First-principles data

DFT-PBEsol gives the (10-10) face of trigonal CoAu3Cu2Sn6 (P-3m1) (film 10.8 angstroms in thickness) a density of states within about 0.2 eV of the Fermi energy of 0.543 states/eV per atom.

DFT-PBEsol predicts that the (100) surface of SrRuO3 (Pnma) (5.5 Å film) has a density of states within about 0.2 eV of the Fermi energy of 0.860 states/eV per atom.

DFT-PBEsol gives the (001) face of orthorhombic WP (film 12.5 angstroms in thickness) a density of states within about 0.2 eV of the Fermi energy of 0.533 states/eV per atom.

DFT-PBEsol gives the (001) face of monoclinic CoNiSi4 (C2/m) (film 6.4 angstroms in thickness) a density of states within about 0.2 eV of the Fermi energy of 0.415 states/eV per atom.

DFT-PBE predicts that the (11-20) face of trigonal HfTiVN3 (P3m1) (film 4.6 angstroms in thickness) (remark: doubtful) has a density of states within about 0.2 eV of the Fermi energy of 0.711 states/eV per atom.

vdW-DF-cx gives a film with its surfaces parallel to the (100) planes of BaSi (~7 Å thick, outermost Ba replaced by La) a density of states within about 0.2 eV of the Fermi energy of 1.134 states/eV per atom.

DFT-PBE gives the (10-10) surface of TaW2 (P-3m1) (7.9 Å film) a density of states within about 0.2 eV of the Fermi energy of 0.989 states/eV per atom.

DFT-PBEsol predicts that Zr2Si (I4/mcm) has a density of states within about 0.2 eV of the Fermi energy of 0.505 states/eV per atom.

DFT-PBE gives the (110) face of orthorhombic IrCo2Ag (Pmmm) (film 8.5 angstroms in thickness) a density of states within about 0.2 eV of the Fermi energy of 1.254 states/eV per atom, a near-EF spin polarization of -41.00 % and a largest local magnetic moment (spin contribution) of 1.738 μ_B.

DFT-PBE predicts that a film with its surfaces parallel to the (0001) planes of Co (roughly 12 angstroms thick) has a density of states within about 0.2 eV of the Fermi energy of 0.822 states/eV per atom, a near-EF spin polarization of -63.65 % and a largest local magnetic moment (spin contribution) of 1.703 μ_B.

DFT-r2SCAN gives monoclinic HfTiSi2 (P2_1/m) a density of states within about 0.2 eV of the Fermi energy of 0.253 states/eV per atom.

DFT-PBE predicts that orthorhombic Co3Pd (Imm2) has a density of states within about 0.2 eV of the Fermi energy of 0.914 states/eV per atom, a mean carrier speed at the Fermi energy of 3.308 10⁵ m/s, a near-EF spin polarization of -69.96 % and a largest local magnetic moment (spin contribution) of 1.748 μ_B.

DFT-PBE gives the (110) surface of NiCu (Pm-3m) (8.0 Å film) a density of states within about 0.2 eV of the Fermi energy of 1.400 states/eV per atom, a near-EF spin polarization of -65.63 % and a largest local magnetic moment (spin contribution) of 0.402 μ_B.

DFT-PBE gives the (100) face of rutile-type RuO2 (film 8.9 angstroms in thickness) a density of states within about 0.2 eV of the Fermi energy of 0.556 states/eV per atom.

LDA+SOC gives trigonal ZrTe2 (P-3m1) a density of states within about 0.2 eV of the Fermi energy of 0.361 states/eV per atom and a mean carrier speed at the Fermi energy of 5.013 10⁵ m/s.

DFT-PBE predicts that the (001) face of rock-salt HfN (Fm-3m) (film 11.3 angstroms in thickness) has a density of states within about 0.2 eV of the Fermi energy of 0.320 states/eV per atom.

DFT-PBE predicts that the (11-20) surface of Co2Pd (P-3m1) (6.6 Å film) has a density of states within about 0.2 eV of the Fermi energy of 1.087 states/eV per atom, a near-EF spin polarization of -66.72 % and a largest local magnetic moment (spin contribution) of 1.948 μ_B.

DFT-PBEsol predicts that tetragonal PtAl (P4/mmm) has a density of states within about 0.2 eV of the Fermi energy of 0.348 states/eV per atom and a mean carrier speed at the Fermi energy of 8.769 10⁵ m/s.

DFT-PBEsol gives CuPt-ordered In2AsSb (remark: doubtful) a density of states within about 0.2 eV of the Fermi energy of 0.035 states/eV per atom.

DFT-PBEsol predicts that the (110) face of orthorhombic CoNiGeSi (Pmm2) (film 6.7 angstroms in thickness) (remark: doubtful: the cell's symmetry or starting geometry may have kept it from a lower structure) has a density of states within about 0.2 eV of the Fermi energy of 0.714 states/eV per atom.

DFT-PBE gives a film with its surfaces parallel to the (001) planes of Cu2Sb (~12 Å thick, outermost Sb replaced by Pb) a density of states within about 0.2 eV of the Fermi energy of 0.377 states/eV per atom.

PBE+D3(BJ) predicts that a sheet of CuSb2GaSe5 (P3m1) (1 layer) has a density of states within about 0.2 eV of the Fermi energy of 0.201 states/eV per atom.

DFT-r2SCAN gives the (11-20) face of hexagonal TiAl (P-6m2) (film 10.1 angstroms in thickness) a density of states within about 0.2 eV of the Fermi energy of 0.697 states/eV per atom.

DFT-PBE predicts that cubic VNiSi (F-43m) has a density of states within about 0.2 eV of the Fermi energy of 1.325 states/eV per atom, a mean carrier speed at the Fermi energy of 1.361 10⁵ m/s, a near-EF spin polarization of 83.10 % and a largest local magnetic moment (spin contribution) of 0.808 μ_B.